inward diffusion of F at the Co/Si-terminated CoSi2(110) surface (the most weakly bound atom of an adsorbed layer of 9.9 F atoms/nm² (8 per cell), with the others left on the surface, from its most stable site up to 2.15 Å deep to that 2.15 to 4.3 Å deep) was studied in BEEF-vdW on rescaled rev-vdW-DF2 geometries (remark: not checked against measurements; the shallow and deep sites lie at nearly one depth; the layer reconstructs the surface, and other reconstructions may be lower), where its overall barrier (without zero-point energy) equals 0.56 eV.